Calculated properties

When Rb2AuVSe4 [Fddd] is calculated with r2SCAN+rVV10, the Rb 4p electron count per atom (filled states) is 6.0, the barycentre of the filled part of the Rb 4p band referenced to the valence band edge E_v is -10.86 eV, the Au 5d electron count per atom (filled states) is 9.5, the barycentre of the filled part of the Au 5d band referenced to the valence band edge E_v is -3.91 eV, the V 3d electron count per atom (filled states) is 3.8 and the barycentre of the filled part of the V 3d band referenced to the valence band edge E_v is -2.39 eV.

We ran r2SCAN on HfIrPdZn [I-4m2] and found that its ρλ along the worst axis is 48.5 ×10⁻¹⁶ Ω m².

We ran r2SCAN+rVV10 on NbW3S8 [Pmm2] and found that its Nb-4d N(E_F) per eV per Nb atom is 0.86, its W-5d N(E_F) per eV per W atom is 0.30 and its S-3p N(E_F) per eV per S atom is 0.081.

When YScO3 [Ibca] is calculated with r2SCAN shifted to the HSE06 gap, the direct absorption edge (α = 1 μm⁻¹) is 5.72 eV, the calculated E_onset − E_g is 0.10 eV, the direct absorption edge (α = 10 μm⁻¹) is 6.30 eV, the coefficient of direct absorption for 589 nm light is 0.00 per μm and the η_max of an ideal 0.5 μm thick solar cell (direct transitions only) is 0.0 %.

We ran r2SCAN+rVV10 on Cs2Cu2USe4 [C2/m] and found that its electron DOS mass m_de is 7.4 mₑ, its conduction band effective density of states N_c at 300 K is 5.1e+20 cm⁻³, its separation between the lowest conduction band and the next one of the same spin is 0.23 eV, its hole mass is 1.8 mₑ, its DOS effective mass m*_DOS (holes) is 4.3 mₑ and its N_V (300 K) is 2.2e+20 cm⁻³.

When WIr2Zn [P4/mmm] is calculated with r2SCAN (remark: metallic, and in good metals electrons carry most of the heat), the bulk-to-shear modulus ratio is 1.89, the longitudinal sound velocity v_L is 5.02 km/s, the transverse wave speed c_T is 2.79 km/s, the v_m is 3.11 km/s, the Debye temp. is 382 K and the theoretical minimum κ_L is 1.0 W/mK.

When YFe2Al2C [P4/mmm] is calculated with r2SCAN, the plasma energy is 3.03 eV, the √⟨v_F²⟩ is 3.61 ×10⁵ m/s, the product of electrical resistivity ρ and carrier mean free path λ is 20.8 ×10⁻¹⁶ Ω m², the minimum plasma frequency is 2.84 eV, the largest principal plasma frequency is 3.13 eV and the ρλ product along the best axis is 20.0 ×10⁻¹⁶ Ω m².

When Pd14CuGa [Amm2] is calculated with r2SCAN, the copper electric field gradient (V_zz) is 2.54 ×10²¹ V/m², the EFG asymmetry parameter η at the Cu site is 0.01, the unsigned quadrupole coupling constant (QCC) of Cu is 13.5 MHz, the highest ν_NQR(Cu) is 6.75 MHz, the gallium electric field gradient (V_zz) is -2.62 ×10²¹ V/m² and the EFG asymmetry parameter η at the Ga site is 0.40.